Calculated properties

Q: What does r2SCAN meta-GGA give for the Ti<sub>6</sub>CSb<sub>2</sub>(111) surface (Fm-3m) (4.8 Å film)?
A: The mean distance to the nearest neighbour is 2.262 Å, the distance between the film's outermost nuclei is 2.967 Å and the shortest distance between two atoms is 2.058 Å.